Computed values

heavily C-doped GaAlAs2 (P-4m2) with 6.25% substitution on the Al sublattice (6.8×10²⁰ cm⁻³), non-SOC calculation, ordered alloy host at its undoped r2SCAN lattice constants, periodic neutral impurity array by DFT (r2SCAN) (remark: not checked against measurements) → energy of the conduction valley at Γ relative to the band edge (undoped host) 0.074 eV, change on doping in the energy of the conduction valley at Γ relative to the band edge 0.201 eV, energy of the conduction valley at 0.94 of the way from Γ to M relative to the band edge (undoped host) 0.304 eV, change on doping in the energy of the conduction valley at 0.94 of the way from Γ to M relative to the band edge 0.044 eV
Be-doped Ge (Fd-3m, 3.4×10²⁰ cm⁻³, 0.781 at.% substitutional Be), neutral dopants arranged periodically, fixed undoped r2SCAN cell, without spin-orbit interaction, E_c evaluated at L by TASK on r2SCAN geometries (remark: not checked against measurements) → energy of the conduction valley at Γ relative to the band edge (undoped host) -0.077 eV, change on doping in the energy of the conduction valley at Γ relative to the band edge 0.017 eV, energy of the conduction valley at 0.81 of the way from Γ to X relative to the band edge (undoped host) 0.439 eV, change on doping in the energy of the conduction valley at 0.81 of the way from Γ to X relative to the band edge -0.007 eV